PBEsol+DMFT gives H6VO3F3 (R3m, #160) (at 1.5 GPa) a largest screened d-shell local moment in the paramagnetic phase of 1.977 μB and a largest instantaneous d-shell magnetic moment of 2.127 μB. PBEsol+DMFT gives CuGeF4 (C2/c, #15) (at 6 GPa) a largest screened d-shell local moment in the paramagnetic phase of 0.968 μB and a largest instantaneous d-shell magnetic moment of 0.987 μB. PBEsol+DMFT predicts that ZrV2Te4 (C2/m) (remark: not the ground state) has a largest screened d-shell local moment in the paramagnetic phase of 2.723 μB and a largest instantaneous d-shell magnetic moment of 2.997 μB. PBEsol+DMFT predicts that NiTiO3 (nickel titanium oxide) (R32, #155) (-1.5% equibiaxial strain in (0001)) (remark: not the ground state) has a largest screened d-shell local moment in the paramagnetic phase of 1.841 μB and a largest instantaneous d-shell magnetic moment of 1.890 μB. PBEsol+DMFT gives the Fe-Pt-Ga compound FePt2Ga (I4/mmm, #139) (uniaxial strain ∥ [001]: -1%) a largest screened d-shell local moment in the paramagnetic phase of 2.694 μB and a largest instantaneous d-shell magnetic moment of 2.849 μB. PBEsol+DMFT predicts that the Co-Ag-Cu-Al compound CoAg2Cu2Al5 (Cm, #8) has a largest screened d-shell local moment in the paramagnetic phase of 0.123 μB, a largest instantaneous d-shell magnetic moment of 1.317 μB and a quasi-particle mass in units of the bare band mass of 1.132. PBEsol+DMFT predicts that Zr6CoSe2 (zirconium cobalt selenide) (P-62m, #189) has a largest screened d-shell local moment in the paramagnetic phase of 0.119 μB, a largest instantaneous d-shell magnetic moment of 1.454 μB and a quasi-particle mass in units of the bare band mass of 1.047. PBEsol+DMFT gives the Zr-Rh-Co compound Zr2RhCo (R-3m, #166) a largest screened d-shell local moment in the paramagnetic phase of 0.579 μB, a largest instantaneous d-shell magnetic moment of 1.519 μB and a quasi-particle mass in units of the bare band mass of 1.522. PBEsol+DMFT predicts that MnNiTe2O8 (P-3m1, #164) (fixed MnNiSe2O8 cell) has a largest screened d-shell local moment in the paramagnetic phase of 4.860 μB and a largest instantaneous d-shell magnetic moment of 4.874 μB. PBEsol+DMFT gives MoMnBr5 (molybdenum manganese bromide) (C2/c, #15) a largest screened d-shell local moment in the paramagnetic phase of 4.848 μB and a largest instantaneous d-shell magnetic moment of 4.864 μB. PBEsol+DMFT predicts that the Mn-Pt compound MnPt7 (Cmmm, #65) (+1.5% equibiaxial strain in (001)) has a largest screened d-shell local moment in the paramagnetic phase of 3.936 μB and a largest instantaneous d-shell magnetic moment of 4.045 μB. PBEsol+DMFT predicts that the Ni-Cu-Al compound Ni4Cu5Al3 (P3m1, #156) has a largest screened d-shell local moment in the paramagnetic phase of 0.095 μB, a largest instantaneous d-shell magnetic moment of 0.993 μB and a quasi-particle mass in units of the bare band mass of 1.246. PBEsol+DMFT gives the W-Fe-Ni compound WFe3Ni4 (I4/mmm, #139) a largest screened d-shell local moment in the paramagnetic phase of 2.088 μB and a largest instantaneous d-shell magnetic moment of 2.506 μB. PBEsol+DMFT gives the Co-Pt-Zn compound CoPt5Zn4 (P4/mmm, #123) (-0.5% equibiaxial strain in (001)) a largest screened d-shell local moment in the paramagnetic phase of 1.787 μB and a largest instantaneous d-shell magnetic moment of 1.948 μB. PBEsol+DMFT gives the Cr-Mo compound CrMo3 (Fm-3m, #225) (at 5 GPa) a largest screened d-shell local moment in the paramagnetic phase of 0.179 μB, a largest instantaneous d-shell magnetic moment of 1.981 μB and a quasi-particle mass in units of the bare band mass of 1.174. PBEsol+DMFT predicts that NiZnC4N4 (P4_2/mcm, #132) (at 9 GPa) has a largest screened d-shell local moment in the paramagnetic phase of 0.000 μB and a largest instantaneous d-shell magnetic moment of 0.917 μB. PBEsol+DMFT predicts that the Rh-Cu-Al compound Rh4CuAl3 (R-3m, #166) has a largest screened d-shell local moment in the paramagnetic phase of 0.071 μB, a largest instantaneous d-shell magnetic moment of 1.127 μB and a quasi-particle mass in units of the bare band mass of 1.097. PBEsol+DMFT gives VSe2 (vanadium selenide) (P6_3mc, #186) a largest screened d-shell local moment in the paramagnetic phase of 0.593 μB, a largest instantaneous d-shell magnetic moment of 1.880 μB and a quasi-particle mass in units of the bare band mass of 1.603. PBEsol+DMFT gives the Zr-Pd-Ag compound ZrPdAg (I4mm, #107) a largest screened d-shell local moment in the paramagnetic phase of 0.018 μB, a largest instantaneous d-shell magnetic moment of 0.776 μB and a quasi-particle mass in units of the bare band mass of 1.005. PBEsol+DMFT gives Ti2I5Br (Cm) a largest screened d-shell local moment in the paramagnetic phase of 1.028 μB and a largest instantaneous d-shell magnetic moment of 1.497 μB. PBEsol+DMFT gives MgCu2Zn3O6 (magnesium copper zinc oxide) (P31m, #157) a largest screened d-shell local moment in the paramagnetic phase of 0.949 μB and a largest instantaneous d-shell magnetic moment of 0.978 μB. PBEsol+DMFT gives C11b Cr2Al (I4/mmm) a largest screened d-shell local moment in the paramagnetic phase of 0.261 μB, a largest instantaneous d-shell magnetic moment of 1.951 μB and a quasi-particle mass in units of the bare band mass of 1.334. PBEsol+DMFT gives the Ru-Co-Ni-Al compound RuCo2Ni2Al5 (R3m, #160) a largest screened d-shell local moment in the paramagnetic phase of 0.452 μB, a largest instantaneous d-shell magnetic moment of 1.357 μB and a quasi-particle mass in units of the bare band mass of 1.509. PBEsol+DMFT predicts that Nb2SnReSe8 (niobium tin rhenium selenide) (Cm, #8) has a largest screened d-shell local moment in the paramagnetic phase of 0.172 μB, a largest instantaneous d-shell magnetic moment of 1.704 μB and a quasi-particle mass in units of the bare band mass of 1.097.